Calculated properties

[CCSD(T)//ωB97X-D3(BJ)] the gas-phase dissociative ionization e⁻ + GaCl(OH)2 → Ga(OH)2 + Cl⁺ + 2 e⁻ (remark: not checked against measurements): thermodynamic threshold energy at 0 K = 17.22 eV